Computed values

HISS run on Al4NP3 (R3m), (11-20) slab, 5.5 Å film finished: calculated lowest direct band-gap energy E_dir = 1.590 eV
HSE12s+SOC run on Y2CI2 (P-3m1) finished: calculated lowest direct band-gap energy E_dir = 1.563 eV, direction-averaged hole mass mh (harmonic mean) = 0.387 m₀
GW (G0W0@r2SCAN) run on VCsCl6 (F-43m), (1 1 0) slab, 10.6 Å film finished: calculated lowest direct band-gap energy E_dir = 3.975 eV
HSEsol run on ScNaCs2H6, (110)-oriented film, about 9 Å thick, with Br for the outermost H finished: calculated lowest direct band-gap energy E_dir = 2.242 eV
HISS+SOC run on CaLa2HfO6 (P21/c), (010) surface, 11.9 Å film finished: calculated lowest direct band-gap energy E_dir = 5.264 eV
r²SCAN run on VAlO4 (C2/m) finished: calculated lowest direct band-gap energy E_dir = 2.666 eV
PBEsol+D3 run on Au2SrSiSe4 (I222), (1 0 0) slab, 13.1 Å film finished: calculated lowest direct band-gap energy E_dir = 1.882 eV
HISS run on SrI2 (R-3m), nanosheet, 2 layers finished: calculated lowest direct band-gap energy E_dir = 5.738 eV, direction-averaged hole mass mh (harmonic mean) = 3.847 m₀
HSE03 run on Pb2CdSn2S5 (R-3m), (11-20) surface, 6.1 Å film finished: calculated lowest direct band-gap energy E_dir = 0.416 eV
HSE run on IrRuBaGe2 (I-4m2), (1 0 0) slab, 8.5 Å film finished: calculated lowest direct band-gap energy E_dir = 0.400 eV
HSE run on RaSnF6 (R-3) finished: calculated lowest direct band-gap energy E_dir = 7.547 eV
HSE run on SnIn2O5 (Cmcm), (0 0 1) slab, 10.5 Å film finished: calculated lowest direct band-gap energy E_dir = 3.083 eV
TASK run on Sn3GeO8 (Immm), (010) surface, 9.9 Å film finished: calculated lowest direct band-gap energy E_dir = 1.593 eV
HISS run on AgZn2GaS4 (I-42m), (100) surface, 8.2 Å film finished: calculated lowest direct band-gap energy E_dir = 3.105 eV
HSE12 run on CuAuY2Si2 (P-6m2), (11-20) slab, 4.2 Å film finished: calculated lowest direct band-gap energy E_dir = 0.897 eV
HISS run on Cs2PoAt6 (Fm-3m), (1 1 1) slab, 20.7 Å film finished: calculated lowest direct band-gap energy E_dir = 1.994 eV